Sc-Hf-In compound Sc5HfIn2 (Pbam, #55) by r2SCAN -> mean atomic volume 22.9 Å^3/atom
calcium rhodium arsenide (Ca3RhAs2) (Pnma, #62) by r2SCAN -> density of states at the Fermi level 0.32 per eV per atom
dicesium cadmium tetrabromide (Pnma, #62) by r²SCAN+rVV10 shifted to the HSE06 gap -> index of refraction for a-polarized light (589 nm) 1.79, refractive index nb at 589 nm 1.77, refractive index along the c axis at 589 nm 1.76
C14H23NO2 (P-1, #2) by r²SCAN+rVV10 -> electron effective mass 5.60 m_0
cadmium zinc selenide (Cd3ZnSe4) (P-43m, #215) by r²SCAN+rVV10 -> bulk/shear modulus ratio 3.32, longitudinal wave speed cL 3.79 km/s, shear wave velocity 1.76 km/s, Debye-averaged speed of sound 1.98 km/s, Debye characteristic temperature 197 K, amorphous limit of the lattice thermal conductivity 0.45 W/m·K
Y3Ni2Si4 (C2/m) by r2SCAN -> maximum ρλ over the transport axes 30.5 ×10⁻¹⁶ Ω m²
C2H6ClCuN7 (P21/c) by r²SCAN+rVV10 shifted to the HSE06 gap -> static index of refraction (electronic only) 1.85, high-frequency dielectric constant ε∞ 3.44, n at 589 nm 1.92, long-wavelength refractive-index anisotropy 0.502, birefringence value (Δn) at λ = 589 nm 0.572, direct-transition absorption onset at α = 1 × 10⁴ cm⁻¹ 2.80 eV
Ag-Ga compound Ag3Ga (Pmmn, #59) by r2SCAN -> heat of formation 0.01 eV per atom
Ba2GaSbO6 (Fm-3m, #225) by r2SCAN -> bulk elastic modulus 159 GPa
francium mercury fluoride (Fr3Hg2F9) (P-3m1, #164) by r2SCAN -> average QTAIM atomic volume of Fr 38.1 Å3, average QTAIM atomic volume of Hg 15.5 Å3, average QTAIM atomic volume of F 16.1 Å3
Fr2PBr5 (I4mm) by r²SCAN+rVV10 -> E above hull 40 meV/atom, mass per unit volume 4.67 g/cm³, DFT+SOC formation energy -1.182 eV per atom
Bi4O5F2 (P-1) by r2SCAN -> electron eff. mass (21° off the (100) normal) 0.61 m_0, electron effective mass at 10° from [1−11] 0.99 m_0, electron effective mass at 7° from [011] 2.3 m_0
cesium magnesium ferrocyanide (Fm-3m, #225) by r2SCAN -> heat of formation -0.41 eV per atom
Tl2BiAsTe4 (P2/m, #10) by r²SCAN+rVV10 -> heat of formation -0.22 eV per atom
stillwellite-type NdSiBO5 (P31, #144) by r2SCAN -> energy separation ΔE to the next valence band 0.42 eV
barium rhodium palladium antimonide (BaRhPdSb2) (P4/nmm, #129) by r2SCAN -> ε2^inter(3 eV) 6.8, ε2^inter(5 eV) 8.1